With DFT-PBEsol, we obtain for φ-AgIn2 a formation enthalpy of -0.05 eV atom⁻¹.
Calculations on the Ta-Nb-Co-Cu compound TaNbCo8Cu2 in #115 (superlattice with 1/1 periodicity) with DFT-PBEsol yield a cell volume per atom of 11.5 A^3/atom.
With PET-OMat-S (machine-learned potential), we obtain for TiTcPdAl in F-43m a cell volume per atom of 14.6 A^3/atom.
With DFT-r2SCAN, we obtain for TiFeIrAl in F-43m a hole effective mass (harmonic mean over directions) of 0.354 m_0.
With DFT-PBEsol, we obtain for Na2NiCuAs2 in P-6m2 a K_0 of 49 GPa.
With DFT-PBEsol, we obtain for Hf3Zr3Ge2N in #162 (superlattice with 2/2 periodicity) a calculated E_g of 0.00 eV.
With DFT-r2SCAN, we obtain for MgCdAt4 in #82 (superlattice with 1/1 periodicity) a cell volume per atom of 46.2 A^3/atom.
Calculations on the Be-Ir-Al compound Be4IrAl in #216 with DFT (LDA) yield a median photon energy hν for optical transitions of 3.624 eV.
Calculations on the Ni-Au compound Ni4Au in #71 with DFT-HSE06 yield a density of electronic states g(E) within roughly 0.4 eV on either side of the Fermi level of 0.305 states/eV per atom, a spin polarization around the Fermi energy of -27.77 % and a maximum local spin moment of 0.912 Bohr magnetons.
With DFT-PBEsol, we obtain for ScAlTe3 (scandium aluminum telluride) in #25 (superlattice with 2/2 periodicity) a hole effective mass (harmonic mean over directions) of 0.587 m_0.
Calculations on V2FeRu in Pmmm (3 + 3 superlattice) with DFT-PBEsol yield a cell volume per atom of 12.3 A^3/atom.
Calculations on Ba2Ga6SiGe in #38 (superlattice with 1/1 periodicity) with PET-MAD-S 1.6 (machine-learned potential) yield a cell volume per atom of 22.2 A^3/atom.